an O vacancy near the interface of amorphous SiO2 on β-Ga2O3(010) (0.8 Å into the β-Ga2O3 from interface 1, at a site bonded to 2 Ga + 1 Si) was studied in hybrid DFT (HSE06) (remark: one site in one model; a metastable level; includes a wider rearrangement of the stack; this method missed its lab check), where its (+2/+1) charge transition level above the VBM of β-Ga2O3 equals 3.16 eV, its transition level below conduction band of β-Ga2O3 (+2/+1) equals 1.04 eV, its E(+2/+1) − EV, with EV of amorphous SiO2 equals 3.69 eV and its thermodynamic transition level (+2/+1), energy below the conduction band minimum of amorphous SiO2 equals 3.79 eV.
Within hybrid DFT (HSE06), a V_O+NH defect near the interface of a-Al2O3 on β-Ga2O3(-201) (1.1 Å into the amorphous Al2O3 from interface 1) (remark: one site in one model; one charge is only metastable; the glass itself may hold the carrier; the passivant doesn't stay bonded at the defect; includes a wider rearrangement of the stack; this method missed its lab check) is found to have a (+4/+3) charge transition level above the VBM of β-Ga2O3 of 0.32 eV.